Simulation summary

| Formula | Symmetry | Theory | B_0 [GPa] |
|---|---|---|---|
| TiTaCoAl5 | P4/mmm | GGA-PBE | 129 |